Computed values

Task: estimate the r²SCAN with HSE06 band edges result for a P substitutional on O in ordered Mg0.5Zn0.5O (No. 26) (an ordered alloy, on the 2a site with 2 Mg + 2 Zn neighbours at a mean 1.98 Å, in the growth that favours it most, with chemical potentials relative to the elements of -1.41 eV for P and -3.28 eV for O) (remark: an unsure finite-size correction; the host itself is unstable; the chemical potentials are unsure; not checked against measurements).
Answer: formation energy with Fermi level at valence band top (charge +7) -4.68 eV

Task: estimate the r2SCAN meta-GGA result for an In atom (bonded to 6 O; 2.65 Å from the defect) at interstitial H (charge +1; as a hydroxyl; nearest metals Ga at 2.5 Å, In at 2.7 Å, In at 2.7 Å, Ga at 2.8 Å and In at 3.1 Å) in In-Ga-O in the amorphous phase (In:Ga at. ratio 1:1) (remark: not checked against measurements; a learned potential made the glass; without the cell's charged background, about 0.2 eV higher per unit of positive charge; with the core hole its sign may differ).
Answer: initial-state In 1s binding-energy shift (relative to its element's mean in the defect-free film) -0.26 eV and initial-state In 1s binding-energy shift (relative to the same atom without the defect) -0.08 eV

Task: estimate the HSE06 hybrid DFT result for an Y substitutional on Al paired with a Zr substitutional on Al in sapphire (Al2O3) (charge 0, spin 1/2, about C3 symmetry, nucleus: Y with 6 O at 2.08 to 2.28 Å, part of the defect, 2.86 Å from the atom with the most spin).
Answer: net spin on the atom (in its Voronoi cell) 0.102 electrons, net s spin on the atom (in its PAW sphere) 0.003 electrons, net p spin on the atom (in its PAW sphere) 0.007 electrons, net d spin on the atom (in its PAW sphere) 0.111 electrons and net f spin on the atom (in its PAW sphere) 0.012 electrons

Task: estimate the TASK result for interstitial O near the interface of amorphous ZrO2 on amorphous Al2O3 (4.9 Å into the amorphous Al2O3 from interface 1, bonded to 2 Al + 1 O at charge +2, bonded to 4 Al at charge -2) (remark: one site in one model; includes a wider rearrangement of the stack; not converged with the cell's size; the same calculation in HSE06 missed its lab check).
Answer: effective correlation energy U (charge 0) 1.69 eV and effective correlation energy U (charge -1) -0.19 eV

Q: What does HISS give for Pd on Ti's site in tetragonal SrTiO3 (I4/mcm) (net spin 1 μB at charge -1 and 2 μB at charge -2) (remark: depends on the cell's size; may include a distortion of the host itself; this method missed its lab check)?
A: The transition level above valence band (-1/-2) is 2.55 eV and the transition level below conduction band (-1/-2) is 1.51 eV.

Task: estimate the r²SCAN + transition-state theory result for interstitial hydrogen in amorphous InGaZnO4 (168-atom sample no. 7) (remark: a learned potential made the glass; the activation energy is too high, to judge by measurements).
Answer: log10 of the defect's diffusivity in cm²/s (charge +1, at 100 °C) -15.9, log10 of the defect's diffusivity in cm²/s (charge +1, at 200 °C) -13.1, log10 of the defect's diffusivity in cm²/s (charge +1, at 300 °C) -11.2 and log10 of the defect's diffusivity in cm²/s (charge +1, at 400 °C) -9.9

Task: estimate the rev-vdW-DF2//r²SCAN+rVV10 result for the reaction Si(SiH3)4(g) → Si(SiH3)3* + SiH3* (dissociative adsorption) at the two atoms of one dimer (bare Si and bare Si) on otherwise H-covered Si(001)-2×1 (2.36 nm² cell) (remark: not checked against measurements).
Answer: adsorption energy before reaction (negative if bound) -0.65 eV and reaction energy (from the separated reactants to the product) -2.75 eV

Q: What does r²SCAN+rVV10 give for a single bismuth atom on the (100) face of copper (remark: this method missed its lab check on metal adatoms)?
A: The adsorption energy from the free atom (negative if bound) is -3.382 eV.

Q: What does optB86b-vdW on r²SCAN geometries give for Sn dissolved in TiB2 (No. 191) (rich limits set by the pure elements or spontaneous vacancies, ignoring other compounds) (remark: the same calculation in r2SCAN missed its lab check; may not be converged with the cell's size; this route is in doubt)?
A: The equilibrium activation energy of diffusion by Ti vacancies, from its most stable site (Ti-rich) is 10.97 eV and the equilibrium activation energy of diffusion by Ti vacancies, from its most stable site (B-rich) is 7.07 eV.

Task: estimate the r2SCAN meta-GGA result for oxygen vacancy with 2 incorporated hydrogen atoms near the interface of amorphous Al2O3 on amorphous SiO2 (0.5 Å into the amorphous SiO2 from interface 1) (remark: one site in one model; a metastable level in HSE06; the passivant doesn't stay bonded at the defect; a nearby site is lower; a lower state of another sort isn't counted; the same calculation in HSE06 missed its lab check).
Answer: transition level above valence band of amorphous Al2O3 (+1/0) 0.16 eV

Task: estimate the HSE06//r²SCAN+rVV10 result for the removal of one surface atom as GeCl(g) on H-terminated Ge(110) (one H per top Ge atom) with 8.8 H per nm² replaced by Cl (1.36 nm² cell) (remark: not checked against measurements; an upper bound; its electronic state is in doubt).
Answer: removal energy (at the easiest site found, with any ligands taken from the surface) 3.26 eV

Task: estimate the r2SCAN meta-GGA result for a Cd substitutional on Ga paired with a Ga vacancy in GaN (net spin 3 μB at charge -1 and 2 μB at charge -2) (remark: the spin is unsure; the pair isn't bound at some charges; such barriers missed their lab check, and real ones can be far lower).
Answer: Marcus capture barrier (hole capture at charge -2) 0.57 eV

Q: What does transition-state theory with Eckart tunneling on ωB97M-V//ωB97X-D3(BJ) give for the gas-phase oxidative addition WCp2 + SiH2Cl2 → W(SiH2Cl)Cp2Cl (remark: this method missed its lab check on rates; needs a change of spin, so may be far slower; overstated, as the saddle lies below the reactants; may be far slower at low pressure; strong spin-orbit coupling is left out)?
A: The log10 of the rate constant in cm³ molecule⁻¹ s⁻¹ (100 °C, triplet path, high-pressure limit) is -16.5, the log10 of the rate constant in cm³ molecule⁻¹ s⁻¹ (200 °C, triplet path, high-pressure limit) is -16.2, the log10 of the rate constant in cm³ molecule⁻¹ s⁻¹ (300 °C, triplet path, high-pressure limit) is -15.9 and the log10 of the rate constant in cm³ molecule⁻¹ s⁻¹ (400 °C, triplet path, high-pressure limit) is -15.7.

Q: What does RPBE ΔSCF on r²SCAN+rVV10 geometries give for a Ta atom (bonded to 5 N, and to 3 W of the surface) of intact adsorbed Ta(NMe2)5 on bare W(110) slab (coverage 0.88 per nm²) (remark: its lab check passed, but had no case like this; partly dissociated, with a bond stretched by over 18%; its calibration, in a metal, may not carry over; at best metastable, as a reacted form is lower; less sure for a transition metal in a compound)?
A: The core-level Ta 4f7/2 binding energy (from the Fermi level, calibrated to one measured line) is 23.68 eV.

Task: estimate the r²SCAN ΔSCF on r²SCAN+rVV10 geometries result for a C atom (in C4H12NSi; bonded to 3 H and N; one of 2 alike) of reacted SiMe3(NMe2) (split into C4H12NSi (on C and Si) and CH3 (on Si)) on clean (11-20) surface of the 4H polytype of SiC (coverage 0.93 per nm²) (remark: its lab check passed, but had no case like this; other products may be lower).
Answer: core-level C 1s binding energy (from the vacuum level of the adsorbate-free surface, calibrated to one measured line) 291.17 eV, core-level C 1s binding-energy shift (relative to the substrate's own line) 3.36 eV, initial-state part of the C 1s shift (relative to the substrate's own line) 1.92 eV and final-state (screening) part of the C 1s shift (relative to the substrate's own line) 1.44 eV

Q: What does ωB97M-V//r²SCAN+rVV10 give for the reaction BaI2* → Ba vacancy + BaI2(g) at a top Ba atom (originally bonded to 7 F) on BaF2(111) slab (1.48 nm² cell) (remark: not checked against measurements; a state may be metastable)?
A: The desorption energy of the etch product is 6.07 eV.